* wolframite-type magnesium molybdate, molybdenum-site indium (InMo), 1/4 substitution: DFT-PBEsol calculated E_gap (HOMO-LUMO) 0.000 eV
* Bi2O12S3 [C2/c], bismuth-site titanium (TiBi), 1/4 substitution: DD-r2SCANH calculated E_gap (HOMO-LUMO) 5.363 eV, total spin magnetic moment of the cell 1 Bohr magnetons
* magnesium copper oxide (Mg5CuO6) [C2/m], copper-site iron (FeCu), 1/4 substitution: HISS calculated E_gap (HOMO-LUMO) 1.395 eV, total spin magnetic moment of the cell 7 Bohr magnetons, maximum site-projected spin moment 3.561 Bohr magnetons
* GaPb7S4Te4 [Cm], close dopant pair: DFT-HSE06 calculated E_gap (HOMO-LUMO) 0.171 eV
* AlAsIn4Sb4 [Imm2], antimony-site germanium (GeSb) (site 2 of 4), 1/12 substitution: SOGGA11 calculated E_gap (HOMO-LUMO) 0.000 eV
* zirconium molybdenum oxide (ZrMoO5) [C2/c], oxygen-site nitrogen (NO) (site 2 of 3), N doping level: 10%: DFT-HSE06 calculated E_gap (HOMO-LUMO) 2.402 eV, total spin magnetic moment of the cell 1 Bohr magnetons, maximum site-projected spin moment 0.774 Bohr magnetons
* CoS2Cl2 [C2/m], P substituting for S (3-fold site), 1 in 12: DFT-PBEsol calculated E_gap (HOMO-LUMO) 0.037 eV
* Mg2SiO4 (magnesium orthosilicate) [P-3m1], silicon-site molybdenum (MoSi), 1/6 substitution: M08-SO calculated E_gap (HOMO-LUMO) 6.210 eV, total spin magnetic moment of the cell 2 Bohr magnetons, maximum site-projected spin moment 1.700 Bohr magnetons
* ordered Ta0.375Nb0.625P [Amm2]: vdW-DF calculated E_gap (HOMO-LUMO) 0.000 eV
* indium gallium aluminum antimonide (InGaAlSb3) [P3m1], aluminum-site silicon (SiAl) (site 2 of 2), Si doping level: 25%: DFT-r2SCAN calculated E_gap (HOMO-LUMO) 0.000 eV
* TaTe4 (tantalum tetratelluride) [C2/c], tantalum-site palladium (PdTa), 1/6 substitution: DFT-r2SCAN calculated E_gap (HOMO-LUMO) 0.000 eV
* PdSe2 (palladium diselenide) [Pa-3]: SOGGA calculated E_gap (HOMO-LUMO) 0.000 eV
* CuSiO3 (copper metasilicate) [Pmma]: CAM-B3LYP (remark: not the ground state) calculated E_gap (HOMO-LUMO) 6.973 eV, maximum site-projected spin moment 0.754 Bohr magnetons
* In2AsSb [P1], neutral As vacancy (site 2 of 2), 32-atom cell: DFT-HSE06 calculated E_gap (HOMO-LUMO) 0.000 eV
* AgBaS2ScSe [Cmcm], silver-site cobalt (CoAg), 1/6 substitution: B3LYP calculated E_gap (HOMO-LUMO) 1.775 eV, total spin magnetic moment of the cell 2 Bohr magnetons, maximum site-projected spin moment 1.813 Bohr magnetons
* barium lanthanum ruthenium oxide (Ba2LaRuO6) [P-1], oxygen-site bromine (BrO) (site 3 of 3), 1/18 substitution: DFT-HSE06 (remark: not the ground state) calculated E_gap (HOMO-LUMO) 1.330 eV, total spin magnetic moment of the cell 8 Bohr magnetons, maximum site-projected spin moment 1.878 Bohr magnetons
* CrSi2 (chromium disilicide) [Fddd], neutral chromium vacancy (VCr), supercell of 36 atoms: DFT (LDA) calculated E_gap (HOMO-LUMO) 0.000 eV
* In7P2Sb5 [Cm], neutral phosphorus vacancy (VP) (site 1 of 2), supercell of 42 atoms: DFT-HSE06 calculated E_gap (HOMO-LUMO) 0.000 eV
* chalcopyrite copper aluminum diselenide, aluminum-site tellurium (TeAl), 1/8 substitution: DFT-PBEsol calculated E_gap (HOMO-LUMO) 0.000 eV
* K2BaCuN6O12 [Fmmm]: N12 calculated E_gap (HOMO-LUMO) 0.227 eV
* ordered Ge0.9375Si0.0625 [Cm], neutral germanium vacancy (VGe) (site 13 of 15), supercell of 64 atoms: DFT-HSE06 calculated E_gap (HOMO-LUMO) 0.000 eV
* Cd7S3SeTe3 [Cm], tellurium-site antimony (SbTe) (site 1 of 3), 1/9 substitution: DFT-HSE06 calculated E_gap (HOMO-LUMO) 0.000 eV
* Li2O6PdTe [R3], tellurium-site bromine (BrTe), 1/4 substitution: DFT-HSE06 calculated E_gap (HOMO-LUMO) 1.659 eV, total spin magnetic moment of the cell 1 Bohr magnetons, maximum site-projected spin moment 0.242 Bohr magnetons
* magnesium cadmium telluride (MgCd5Te6) [R3], cadmium-site vanadium (site 1 of 3), 1/10 substitution: DFT-HSE06 calculated E_gap (HOMO-LUMO) 1.122 eV, total spin magnetic moment of the cell 3 Bohr magnetons, maximum site-projected spin moment 2.623 Bohr magnetons
* potassium aluminum oxide (K3AlO3) [C2/m], neutral potassium vacancy (VK) (site 2 of 3), supercell of 28 atoms: B3PW91 calculated E_gap (HOMO-LUMO) 0.000 eV, total spin magnetic moment of the cell 1 Bohr magnetons, maximum site-projected spin moment 0.232 Bohr magnetons
* AgIn3P2Te2 [P-4m2]: MS-PBEl calculated E_gap (HOMO-LUMO) 0.070 eV
* SC16 gallium arsenide [Pa-3], arsenic-site carbon (CAs), C doping level: 6.25%: BEEF-vdW calculated E_gap (HOMO-LUMO) 0.000 eV
* BiIn2SbTe4 [P2/m], neutral antimony vacancy (VSb), supercell of 32 atoms: DFT-HSE06 calculated E_gap (HOMO-LUMO) 0.000 eV
* InO6SbSr2 [C2/m], oxygen-site nitrogen (NO) (3-fold site), 1/18 substitution: DFT-PBEsol calculated E_gap (HOMO-LUMO) 0.370 eV
* pyrite-type PbO2 [Pa-3]: SCAN calculated E_gap (HOMO-LUMO) 0.000 eV
* Ti3Ni4Ge2Si2 [C2/m], Pd substituting for Ni, 1 in 12: OFR2 calculated E_gap (HOMO-LUMO) 0.000 eV
* ordered In0.75Ga0.25Se [P3m1], selenium-site iodine (ISe) (site 2 of 4), I doping level: 6.25%: rev-vdW-DF2 calculated E_gap (HOMO-LUMO) 0.000 eV